| Formula | Symmetry | System | Theory | Remark | Result |
|---|---|---|---|---|---|
| RuCu2Al | Fm-3m | - | GGA-PBEsol | - | density of states within about 0.2 eV of the Fermi level 0.613 states/eV per atom; mean Fermi velocity 3.811 10⁵ m/s; elastic constant C11 181.3 GPa; elastic constant C12 194.9 GPa; elastic constant C44 109.9 GPa; Drude plasma energy (mean over directions) 4.808 eV |
| LaAuGe | P63mc | -0.75% biaxial strain in the (0001) plane | GGA-PBE | doubtful | density of states within about 0.2 eV of the Fermi level 0.177 states/eV per atom |
| Cu2RhAg | P3m1 | - | GGA-PBEsol | - | density of states within about 0.2 eV of the Fermi level 0.757 states/eV per atom; mean Fermi velocity 3.844 10⁵ m/s; shear modulus (Hill average) 59.63 GPa; Young's modulus (Hill average) 160.8 GPa; elastic constant C11 282.9 GPa; elastic constant C12 151.7 GPa |
| TiWMoNi | F-43m | - | GGA-PBEsol | - | density of states within about 0.2 eV of the Fermi level 1.253 states/eV per atom; mean Fermi velocity 2.753 10⁵ m/s; shear modulus (Hill average) 77.12 GPa; Young's modulus (Hill average) 208.3 GPa; elastic constant C11 301.3 GPa; elastic constant C12 197.9 GPa |
| fluorite-type cobalt disilicide | Fm-3m | pressurized to 20 GPa | vdW-DF-cx | - | density of states within about 0.2 eV of the Fermi level 0.314 states/eV per atom; mean Fermi velocity 7.909 10⁵ m/s |
| dibarium nitride (Ba2N) | R-3m | - | revPBE | - | density of states within about 0.2 eV of the Fermi level 0.514 states/eV per atom; mean Fermi velocity 3.212 10⁵ m/s |
| Sc3YN | Pm-3m | - | r2SCAN meta-GGA | - | density of states within about 0.2 eV of the Fermi level 1.745 states/eV per atom; elastic constant C11 71.13 GPa; elastic constant C12 79.94 GPa; elastic constant C44 32.20 GPa; Drude plasma energy (mean over directions) 4.202 eV; resistivity times mean free path, ρλ (mean over directions) 7.635 10⁻¹⁶ Ω m² |
| gamma titanium aluminide | - | - | r2SCAN meta-GGA | - | density of states within about 0.2 eV of the Fermi level 0.780 states/eV per atom; mean Fermi velocity 4.153 10⁵ m/s; Drude plasma energy (mean over directions) 4.993 eV; Drude plasma energy (in the basal plane) 5.185 eV; Drude plasma energy (along c) 4.587 eV; resistivity times mean free path, ρλ (mean over directions) 9.186 10⁻¹⁶ Ω m² |